DFT results

Task: estimate the r2SCAN result for the (010) surface of LiSbO3 in Pnna.
Answer: surface energy σ 1.3 J m⁻²

Q: What does r2SCAN give for the (001) facet of orthorhombic Cs₃SI in Pnma, No. 62 (remark: perhaps lowered by a distortion)?
A: The surface energy σ is 0.2 J m⁻².

Task: estimate the r2SCAN result for the (110) facet of tetragonal Ca₄P₂Te in I-42d, No. 122.
Answer: surface energy σ 0.8 J m⁻²

Q: What does r2SCAN+D4 give for the (0001) facet of rhombohedral As₂TeSe₂ in R-3m, No. 166?
A: The surface energy σ is 0.2 J m⁻².

Q: What does r2SCAN give for the (001) surface of Ba2Sr(BO3)2 in C2/m?
A: The surface energy σ is 0.5 J m⁻².

Task: estimate the r2SCAN result for the (10-11) facet of trigonal TiAlSi₂C₃N in P3m1, No. 156 (remark: may be polar).
Answer: surface energy σ 2.3 J m⁻²

Task: estimate the PBEsol result for the (112) facet of orthorhombic U-Ti compound UTi in Pmma, No. 51.
Answer: surface energy σ 2.2 J m⁻²

Task: estimate the r2SCAN result for the (101) facet of monoclinic manganese platinum aluminum silicide Mn₂Pt₂AlSi in P2₁/m, No. 11.
Answer: surface energy σ 1.4 J m⁻²

Task: estimate the PBEsol result for the (11-21) surface of V9InSn2 in P-3c1.
Answer: surface energy σ 2.2 J m⁻²

Task: estimate the r2SCAN result for the (110) surface of Fe2Pd3CuAl6 in P4/mmm.
Answer: surface energy σ 1.6 J m⁻²

Task: estimate the r2SCAN result for the (100) facet of orthorhombic Na₂GeS₃ in Cmc2₁, No. 36.
Answer: surface energy σ 0.2 J m⁻²

Task: estimate the PBEsol result for the (120) facet of orthorhombic Zr₆Co₂C₅N in Pmmm, No. 47.
Answer: surface energy σ 1.8 J m⁻²

Q: What does r2SCAN+rVV10 give for the (105) facet of tetragonal Cr-Mn compound Cr₃Mn₂ in I4/mmm, No. 139?
A: The surface energy σ is 2.1 J m⁻².

Experimentally, Ge (Fd-3m) has a surface energy of 1.06 J/m² ({111} implied).
Task: estimate the r2SCAN result for the (031) facet of monoclinic Ge in P2₁, No. 4.
Answer: surface energy σ 0.9 J m⁻²

Task: estimate the r2SCAN result for the (110) surface of Ag2HgZnCl4 in I-42m (remark: perhaps lowered by a distortion).
Answer: surface energy σ 0.0 J m⁻²

Task: estimate the r2SCAN+rVV10 result for the (100) facet of orthorhombic AgCuFeAlTe₄ in Pmm2, No. 25.
Answer: surface energy σ 0.5 J m⁻²

Q: What does r2SCAN+rVV10 give for the (010) facet of monoclinic Cu₂GeSb₂S₆ in Cm, No. 8?
A: The surface energy σ is 0.4 J m⁻².

Task: estimate the r2SCAN result for the (001) facet of triclinic NaLiLu₂(NO₃)₈ in P1, No. 1.
Answer: surface energy σ 0.1 J m⁻²

Q: What does r2SCAN+rVV10 give for the (001) facet of triclinic Hg₃As₄O₁₂I₂ in P-1, No. 2?
A: The surface energy σ is 0.1 J m⁻².

Task: estimate the r2SCAN+D4 result for the (001) surface of W3Te2S12 in P1.
Answer: surface energy σ 0.1 J m⁻²

Task: estimate the r2SCAN+rVV10 result for the (211) facet of cubic lead oxide PbO₂ in Fm-3m, No. 225 (remark: perhaps lowered by a distortion).
Answer: surface energy σ 0.9 J m⁻²

Q: What does r2SCAN give for the (001) surface of YReN3 in Pnma?
A: The surface energy σ is 1.3 J m⁻².

Q: What does r2SCAN+rVV10 give for the (102) facet of monoclinic Cr₂Se₂IBr in Pm, No. 6 (remark: may be polar)?
A: The surface energy σ is 0.4 J m⁻².

Task: estimate the r2SCAN result for the (0001) facet of hexagonal barium beryllium oxide BaBe₃O₄ in P-62c, No. 190.
Answer: surface energy σ 0.8 J m⁻²